When rhombohedral HfTi4Se8 (R-3m, #166) is calculated with r2SCAN, the calculated electronic band gap Eg with SOC included is 0.00 eV.
When tetragonal Ti5MnIr4 (P4/mmm, #123) is calculated with r2SCAN, the free-carrier plasma energy without interband screening is 3.52 eV, the lowest principal unscreened plasma frequency is 2.40 eV, the first (lowest) plasmon energy is 12.90 eV, the solar absorptivity of the opaque material is 42 %, the daylight transmission at 10 nm thickness is 14 % and the width of the energy range where the principal components of Re ε differ in sign is 0.00 eV.